Simulation summary

LDA gives YSc2In2N5 (R3m) (+1% biaxial strain in the (0001) plane) a calculated smallest direct gap of 1.716 eV.